Co<sub>6</sub>TiSiGe<sub>5</sub> (space group P6mm), external pressure of 15 GPa
functional: PBEsol
theoretical energy gap: 0.00 eV

CoPtPd2Ni4 (space group P4mm)
functional: PET-OMat-S (machine-learned potential)
average volume per atom: 12.6 Å3/atom

Ba<sub>3</sub>HfTi<sub>2</sub>O<sub>9</sub> (space group Amm2)
functional: revPBE
theoretical energy gap: 2.19 eV

W<sub>2</sub>S<sub>3</sub>Se, ultrathin sheet, uniaxially strained in-plane by +1%, normal to a shortest lattice vector, remaining dimensions unchanged
functional: PBEsol
remark: doubtful
electron affinity (EA): 3.61 eV

GaAl<sub>2</sub>Sb<sub>3</sub> (space group P3m1)
functional: PBEsol
length of lattice vector a: 4.350 Å
cell length c: 10.65 Å
D<sub>calc</sub>: 4.653 g/cm³
average nearest-neighbor distance ⟨d<sub>NN</sub>⟩: 2.659 Å
minimum first-shell distance around Al: 2.664 Å
longest Al–neighbour distance in the first coordination sphere: 2.673 Å

Co<sub>3</sub>Cu<sub>3</sub>Sn<sub>2</sub> (space group R3m), in the unit cell of Co<sub>3</sub>Au<sub>3</sub>Sn<sub>2</sub>
functional: LDA
average nearest-neighbor distance ⟨d<sub>NN</sub>⟩: 2.499 Å
d<sub>avg</sub> (Cu site to first-shell neighbours): 2.715 Å

InSn (space group P6<sub>3</sub>/mmc), (11-20) plane strained biaxially by +0.5%
functional: PBE+D3(BJ)
remark: doubtful
density of states N(E) averaged over approximately E<sub>F</sub> ± 0.2 eV: 0.556 states/eV per atom
Fermi velocity averaged over the Fermi surface: 10.77 10⁵ m/s

GaAlAs<sub>2</sub> (space group P3m1)
functional: PBEsol
D<sub>calc</sub>: 4.485 g/cm³
average nearest-neighbor distance ⟨d<sub>NN</sub>⟩: 2.454 Å
length of lattice vector a: 4.000 Å
cell length c: 19.76 Å
mean distance between the arsenic site and the 4 closest atoms: 2.456 Å

Pb2SnZrO6 (space group P4/mmm)
functional: r2SCAN
remark: doubtful
harmonic mean of the directional hole effective masses: 0.551 m_e

Na<sub>2</sub>CoMnF<sub>7</sub> (space group Imma)
functional: PBE+U
magnetic moment per atom: 0.64 μB/atom

MnRh (space group Pm-3m)
functional: MACE-MPA-0 (machine-learned potential)
bulk elastic modulus: 192 GPa

YGe (space group Cmcm), in the unit cell of ScGe
functional: PBE
remark: doubtful
Fermi velocity averaged over the Fermi surface: 4.732 10⁵ m/s

2H delafossite copper indium oxide, (11-20) plane strained biaxially by +1.6%
functional: HSE06
theoretical energy gap: 1.37 eV

In<sub>2</sub>GaAlN<sub>4</sub> (space group Pm), (010) plane strained biaxially by +2%
functional: PBE0@PBE
theoretical energy gap: 2.21 eV

NbV<sub>2</sub>MoS<sub>6</sub> (space group R3), (0001) plane strained biaxially by +1.5%
functional: BLYP
remark: doubtful: it relaxed to a cell whose proportions differ from the given one's by over 8%
magnetic moment per atom: 0.30 μB/atom

CoAg (space group R-3m)
functional: PBE
N(E<sub>F</sub>): 1.025 states/eV per atom
Fermi velocity averaged over the Fermi surface: 3.614 10⁵ m/s
spin polarization near the Fermi level: -72.52 %
largest on-site spin moment: 1.914 μB
total energy with respect to the Cmmm structure: -49.38 meV/atom